DFT results

Within full matrix elements in PBEsol, on HSE06's bands, HgBeTe2 in I-42d (carriers: electrons) is found to have a full-matrix-element electron mobility of 180 cm² V⁻¹ s⁻¹.